Simulation summary

According to HSE06, the lanthanum silver oxide La3AgO6 in P2/m has a mean atomic volume of 15.4 Å3/atom.